Calculations on the wet-chemical oxidation of the Si-Ge bond of the SiGe model cluster Si(GeH3)3-GeH3 by AcOOH with HF in water (3 additional explicit water molecules, 1 M preassociated etchant, single-step oxidation) with PBE0-D3(BJ)/SMD//B3LYP-D4 (remark: this method missed its lab check; the change with temperature is unreliable; ωB97M-V's barriers for Ge and SiGe are far above those from measured etch rates) yield a log10 of the pseudo-first-order Eyring rate constant per bond in s⁻¹ at 80 °C and 1 mol/L preassociated etchant of -6.0.
With r2SCAN+rVV10, we obtain for the reaction La-O + NH3 → La-NH2 + H-O of one molecule with one La-O bond in glassy La2Hf2O7 (at a 2.57 Å La–O bond taken as representative, attacked La coordinated to 6 O, leaving O to 4 La at angles of 97°, 98° and 146° to the bond, FS) (remark: a learned potential made the glass; other bonds change too; the attacked bond doesn't fully break) a distance of the departing oxygen atom from the attacked lanthanum atom of 2.87 angstrom, a La(attacked)–N(molecule) distance of 2.50 angstrom, an internuclear distance r from the transferred H to the N of the attacking molecule of 3.69 angstrom and a distance between the leaving O and the transferred H of 1.01 angstrom.
With harmonic transition-state theory on rev-vdW-DF2, we obtain for the reaction Sc(Me-amd)Cp2* → Sc(Me-amd)(Cp)* + (Cp)* on Al/Sc-terminated Al3Sc(111) precovered with 2.0 (Cp) per nm² (2.03 nm² cell, Me-amd: N,N'-dimethylacetamidinate) (remark: this method missed its lab check on clean surfaces' barriers; the path may rise further; any barrier to entering the layer is left out; only an estimate, as no saddle converged; may be too fast, as any rise to the separated fragments isn't counted) a log10 of the reactive sticking probability at 300 °C, assuming no blocking by the layer of -4.2.
Calculations on antipolar orthorhombic (Pbca) Hf0.5Zr0.5O2 with Sn on 6.25% of the cation sites (clamped to the polar phase's (111) plane at 0% biaxial strain, in its own lowest orientation, one quasi-random Hf15Zr15Sn2O64 cell) with DFT (r2SCAN) (remark: not checked against measurements) yield a calculated band gap E_g (counting any defect levels) of 4.29 eV.
With HISS, we obtain for a regular Si-N bond adjacent to the Si3N4/Si(001) interface (1.8 Å into the amorphous Si3N4 from interface 1, total charge 0, reaction: among the atoms of Si-N + H2, a step that breaks H-H and forms Si-H, Si-H and N-H) (remark: one path at one site in one model; not checked against measurements) an initial-state energy relative to the isolated neutral site and gas-phase H2 of 0.22 eV and an energy change from the isolated neutral site and gaseous H2 to the final state of 1.28 eV.
With PBEsol ΔSCF on r2SCAN+rVV10 geometries, we obtain for a surface Ga atom (bonded to 3 N, and to Cl of the adsorbate; 0.1 Å below the adsorbate-free surface's top heavy atom) beside reacted AlCl3 (split into AlCl2 (on Ga and N) and Cl (on Ga)) on bare (10-10) face of GaN (coverage = 1.01/nm2) (remark: its lab check passed, but had no case like this; other products may be lower) a gallium 2p3/2 core-electron binding energy shift (ΔCEBE) from the same level in the substrate of 0.94 eV.
Calculations on a near-interface V_Si at the polar faces of 4H-SiC under nitrided SiO2 (5.8 Å into the 4H-SiC from interface 1, the Si face, (0001), of 4H-SiC against nitrided SiO2, at a site bonded to 4 C) with hybrid DFT (HSE06) (remark: one site in one model; the defect moves or rebonds away from this site; includes a wider rearrangement of the stack; this method missed its lab check) yield a vertical (+1 → 0) level relative to the valence band maximum of 4H-SiC of 2.48 eV, an E_relax after vertical transition (+1 → 0) of 0.52 eV, a vertical (0 → +1) level relative to the valence band maximum of 4H-SiC of 1.44 eV, an E_relax after vertical transition (0 → +1) of 0.53 eV and a ΔQ (+1/0) of 1.8 amu^½ Å.
With DFT (r2SCAN), we obtain for S_i diffusion in TiSi (titanium monosilicide) [Pnma] (highest-energy TS for 3D migration, S coordination: 2 Si + 3 Ti) a d_min(S-Si) of 2.07 angstrom, a d_min(S-Ti) of 2.17 angstrom, a S offset from the nearest ideal Si position of 1.56 angstrom and a jump length λ of the sulfur atom of 2.81 angstrom.
With DFT (r2SCAN), we obtain for InN (P63mc) with O on 1.39% of the N sites (4.5×10²⁰ cm⁻³) (periodic array of neutral dopants, at the undoped r2SCAN lattice) (remark: the same calculation in HSE06 missed its lab check) a SOC-induced change in the optical effective mass (undoped host, rigid-band approximation, same electron concentration) of 0.0 %.
With r2SCAN molecular dynamics, we obtain for one impact of a neutral 35 eV Ar atom on non-crystalline Al2O3 with F, in reconstructed form (normally incident, aimed 1.32 Å from F at height 0.7 Å and 1.45 Å from Al at depth 0.5 Å, substrate temperature 0 K, depths relative to the highest substrate atom, negative above it) (remark: one trajectory, not a mean; a learned potential made the glass) a ΔE_pot at 205.7 fs of 12.23 eV.
Calculations on the band of the torsion of CH3 bonded to three Ru (mixed with the rock of CH3 bonded to three Ru; 3 modes per cell) at the reacting site after the step AlMe2* → AlMe* + Me* (earlier: AlMe3 monomer dissociates at its bond to Me) on bare Ru(0001) (1.0 nm² cell) with DFT-PBEsol (remark: such values missed their lab check in r2SCAN+rVV10; one Me had left the Al atom beforehand, which the equation doesn't show; the product may have lower forms) yield an intensity-weighted average harmonic wavenumber of 496 1/cm.
With hybrid DFT (HSE06), we obtain for interstitial Ca (Ca_i) in C-type scandium sesquioxide (in the lowest-lying minimum on its diffusion path) (remark: not checked against measurements) a relaxation volume in charge state +2 with the Fermi level at the valence band maximum of 14.2 Å3 and a V_rel (q = +2, E_F = CBM) of 16.8 Å3.
With HSE06//r2SCAN+rVV10, we obtain for a single Zn adatom on Si(100)-(2×1):Cl (1 Cl per Si dimer atom) (remark: the same calculation in r2SCAN+rVV10 missed its lab check on barriers) a lowest hopping diffusion barrier of 0.416 eV.
With DFT (r2SCAN), we obtain for an O atom (neighbours Ga at 1.84 Å (which has 4 O), Zn at 1.93 Å (4 O), Zn at 2.03 Å (5 O), Zn at 2.04 Å (4 O); 3.05 Å from the defect) at interstitial H (charge -1; as H on metal; nearest metals Zn at 1.7 Å, Zn at 1.8 Å, Zn at 2.9 Å, Zn at 3.0 Å and Ga at 3.1 Å) in amorphous Ga-Zn oxide (Ga:Zn = 1:5) (remark: not checked against measurements; a learned potential made the glass; usually not the lowest form at this charge; without the cell's charged background, about 0.2 eV higher per unit of positive charge; with the core hole its sign may differ) an initial-state O 1s core-level binding energy shift relative to the O average in the defect-free film of -0.03 eV and an initial-state O 1s core-level binding energy shift relative to the same atom in the defect-free structure of 0.43 eV.
Calculations on substitutional Zr at the Si site 1.4 Å below the Si-terminated (011) surface of MnP-type RhSi (c > a > b cell setting) with rev-vdW-DF2 (remark: this method missed its lab check on pure metals; a whole plane shifted sideways, so it may depend on the slab's size) yield a substitutional formation energy E_form (Zr supplied by solid zirconium, Si removed to solid silicon) of 1.17 eV.
Calculations on GeCl4 adsorbate on a bare m-HfO2(-111) slab (non-dissociative adsorption, θ = 0.76 nm⁻²) with r2SCAN+rVV10 (remark: at best metastable, as a reacted form is lower in r2SCAN+rVV10) yield an E_def(surface) of 1.91 eV, a ΔE_def of the adsorbate of 3.00 eV, an interaction energy of the deformed adsorbate and surface of -6.74 eV, a ΔE_c,nl on adsorption (nonlocal dispersion term) of -0.57 eV, a ΔZPE of adsorption of 0.03 eV and a maximum adsorbate vibrational wavenumber (harmonic approximation) of 441 1/cm.
With DFT (r2SCAN), we obtain for an H atom (of a hydroxyl; nearest O at 0.977 and 2.06 Å; its O has Zn at 2.10 Å (which has 5 O), In at 2.16 Å (6 O), In at 2.23 Å (5 O)) at interstitial H (charge +1; as a hydroxyl; nearest metals Zn at 2.4 Å, Zn at 2.5 Å, Zn at 2.5 Å, In at 2.6 Å and In at 2.7 Å) in amorphous In-Ga-Zn oxide (In:Ga:Zn = 5:1:3) (remark: such values missed their lab check, which had only other elements; a learned potential made the glass; the structure isn't a minimum in HSE06; includes a lasting rearrangement of the glass) a ²H NMR quadrupolar coupling parameter C_Q of 0.261 MHz and a quadrupolar asymmetry parameter η_Q of 0.02.
Calculations on the reaction Ti(CH3)2Cp2* → Ti(cyclo[CCHCHCHCH])(CH3)2(Cp)* + H* on Si-terminated C54-TiSi2(111) precovered with 2.8 (Cp) per nm² (1.82 nm² cell) with harmonic transition-state theory on r2SCAN+rVV10//rev-vdW-DF2 (remark: the same calculation in rev-vdW-DF2 missed its lab check on clean surfaces' barriers; the surface itself rearranges; may be too fast, as any rise to the separated fragments isn't counted) yield a log10 of the forward rate constant in s⁻¹ at 200 °C of -5.8, a log10 of the forward rate constant in s⁻¹ at 300 °C of -2.9, a log10 of the forward rate constant in s⁻¹ at 400 °C of -0.9 and a log10 of the reactive sticking probability at 300 °C, assuming no blocking by the layer of -13.2.
With PBEsol on r2SCAN+rVV10 geometries, we obtain for TiO2 (anatase, 16 f.u.) with Bi on 1 of the Ti sites and F on 1 of the O sites (lowest-energy config. found, stress σ = 0, s.g. P1, ideal anatase axes a ≤ b) (remark: not checked against measurements; functionals give different space groups) an a-axis Born effective charge averaged over the O atoms of -3.06 e, a mean Born effective charge Z*_bb of O of -3.26 e, a mean O Born charge Z* parallel to the c axis of -2.86 e, an a-axis Born effective charge averaged over the F atoms of -3.79 e, a mean Born effective charge Z*_bb of F of -0.90 e and a mean F Born charge Z* parallel to the c axis of -0.95 e.
Calculations on a Zn atom (bonded to 4 O; 3.79 Å from the defect) at an O vacancy (charge +2; the missing O was bonded to 3 Ga; nearest metals Ga at 1.7 Å, Ga at 2.4 Å, Ga at 2.7 Å, Ga at 2.9 Å and Ga at 3.2 Å) in non-crystalline Ga-Zn oxide of metal composition Ga:Zn = 5:1 with HSE06 on r2SCAN geometries (remark: such values missed their lab check; a learned potential made the glass) yield an electric quadrupole interaction constant C_Q(⁶⁷Zn) of 18.0 MHz.
With RPBE on rescaled PBEsol geometries, we obtain for the open step along [11-2] on the (111) surface of NiSi2 (nickel disilicide) (fluorite structure, unreconstructed, terraces terminated by a complete Si-Ni-Si trilayer, single-layer step, from vicinal (597) with terrace width 13.3 Å, third most stable edge termination in PBEsol at mid-range chemical potentials, lowest-coordinated atom 4-fold Ni, Si deficit of 1 per period relative to bulk plus terraces) (remark: rough, as it depends on the slab's thickness; such dipoles came out smaller than the few measured ones) a step dipole moment per repeat unit (positive when it reduces the work function) of 0.061 D.
With DD-PBE0 on HSE06 geometries, we obtain for the La–H complex (La_Zr–H_i) in ordered Hf0.5Zr0.5O2 [Pc] (polar orthorhombic phase, Hf and Zr in alternate (001) planes, charge -1, spin 1/2, about C1 symmetry, nucleus: Zr with 7 O at 2.08 to 2.21 Å, 3.29 Å from the atom with the most spin) (remark: this charge is never the stable one) a net spin within the atom's Voronoi cell of 0.119 electrons.
Calculations on the reaction O-SiMe(NMe2)2* + H2O → O-SiMe(NMe2)(OH)* + HNMe2 (co-reactant's ligand exchange; following O-H* + SiMe(NMe2)3 → O-SiMe(NMe2)2* + HNMe2; the grafted Si is bonded to one O of the surface) on α-cristobalite SiO2(101) surface with 4.9 single silanol groups/nm² (computational cell spanning 1.63 nm^2) with HSE06-D3(BJ)//r2SCAN+rVV10 (remark: r2SCAN+rVV10 missed its lab check on barriers; a higher saddle may lie on the way) yield an activation energy from the adsorbed state of 1.01 eV, an energy of the activated complex with the isolated reactants taken as zero of 0.26 eV and a reverse activation barrier from an intermediate of 0.08 eV.
Calculations on an O atom (bonded to 2 In and 1 Ga at 1.85 to 2.13 Å) in amorphous In-Ga-Zn oxide (In:Ga:Zn = 4:1:1) (defect-free, quenched sample 7) with DFT (r2SCAN) (remark: such values missed their lab check; a learned potential made the glass) yield a NQCC C_Q for ¹⁷O of 5.10 MHz and a quadrupolar asymmetry parameter η_Q of 0.29.
Calculations on an Os atom occupying a Ga lattice site (OsGa) in InGaZnO4 (indium gallium zinc oxide) [P2/m] (Ga/Zn order: rows, defect charge: 0, electron spin S: 3/2, approx. point group: Cs) with hybrid DFT (HSE06) yield a summed spin population Σρ(Ga) of 0.03 electrons, a summed spin population Σρ(In) of 0.01 electrons, a summed spin population Σρ(O) of 0.68 electrons, a summed spin population Σρ(Os) of 2.20 electrons and a summed spin population Σρ(Zn) of 0.07 electrons.
With r2SCAN+rVV10, we obtain for a shorted capacitor of polar (Pca21) Hf0.5Zr0.5O2 (111) between Rh(111) electrodes (6 cation planes thick, ordered alloy, fcc Rh strained to fit the film, abrupt single-domain model, polarization counted from cubic fluorite, with 1/2 F added for each outermost cation at its top interface, at the bottom electrode) (remark: this method missed its lab check; rough, as the potential in the film isn't linear; includes any change in the interface's bonding) a change in electron barrier height on polarisation reversal (pointing away from the electrode minus towards it) of 0.05 eV and an effective charge-screening length l_eff of 0.007 angstrom.
With DFT (r2SCAN), we obtain for a Ga atom (bonded to 4 O; 3.17 Å from the defect) at an O vacancy (charge +2; the missing O was bonded to 3 In and 1 Ga; nearest metals In at 2.4 Å, In at 2.5 Å, Ga at 2.7 Å, In at 2.7 Å and Ga at 3.2 Å) in amorphous In-Ga oxide (In:Ga = 1:1) (remark: not checked against measurements; a learned potential made the glass; the structure isn't a minimum in HSE06; without the cell's charged background, about 0.2 eV higher per unit of positive charge; with the core hole its sign may differ) an initial-state Ga 1s core-level binding energy shift relative to the Ga average in the defect-free film of 0.66 eV and an initial-state Ga 1s core-level binding energy shift relative to the same atom in the defect-free structure of 0.06 eV.
With rev-vdW-DF2, we obtain for dmap adsorbed on Al/Ni-terminated NiAl(110) precovered with 2.4 dmap per nm² (1.64 nm² cell, dmap: 1-dimethylamino-2-propoxide) (remark: this method missed its lab check on clean surfaces; the layer rearranges into a higher form than its reference, and a lower one may exist; the layer has a lower arrangement that the search missed; the clean surface's cell may differ in width) a change in adsorbate binding energy from the clean surface (positive = weakened, negative = strengthened) of 1.21 eV.
Calculations on a free-standing 2.14 nm thick (001) film of Al3Ru2 [I4/mmm] (15 atomic planes, Al termination top and bottom, bulk-truncated d_12(Al–Ru) = 1.26 Å, 300 K, I ∥ [010]) with RPBE on rescaled r2SCAN geometries (remark: not checked against measurements) yield a conductance per unit width in the ballistic limit of 13.3 G₀/nm, a specific ballistic conductance G_b/A of 0.474 ×10¹⁵ S/m², an area-normalized ballistic conductance relative to bulk of 0.992 and a relative conductivity σ/σ_bulk (constant-τ approximation, same τ for both) of 1.04.
Calculations on a surface Mo atom (bonded to 10 Mo, and to 2 C and Mo of the adsorbate; 0.2 Å above the adsorbate-free surface's top heavy atom; one of 3 alike) beside intact adsorbed Mo(C6H6)2 on clean (110) surface of molybdenum (coverage = 0.89/nm2) with PBEsol ΔSCF on r2SCAN+rVV10 geometries (remark: its lab check passed, but had no case like this; partly dissociated, with a bond stretched by over 18%) yield a binding energy of the Mo 3d5/2 photoemission line (zero at the Fermi level, calibrated using one measured line) of 227.97 eV and a molybdenum 3d5/2 core-electron binding energy shift (ΔCEBE) from the same level in the substrate of 0.08 eV.
With PBE0-D3(BJ) on r2SCAN+rVV10 geometries, we obtain for the reaction Ge-Se + HCl → Ge-Cl + H-Se of one molecule with one Ge-Se bond in glassy GeSe2 (one typical bond, r = 2.36 Å, θ(Ge–Se–Ge) = 102°, nearest neighbors of attacked Ge: 4 Se, of leaving Se: 2 Ge) (remark: not checked against measurements; a learned potential made the glass) a pre-reaction complex (PRC) formation energy from the free gas molecule and the empty glass host of 0.33 eV.
Calculations on a Br atom occupying an O lattice site (BrO) in rhombohedral barium metatitanate with DFT (r2SCAN) (remark: this charge state isn't settled) yield a nearest-neighbour distance d_NN of Br (neighbour: Ti), charge 0 of 2.39 angstrom and a displacement of Br from the lattice site in charge state 0 of 0.04 angstrom.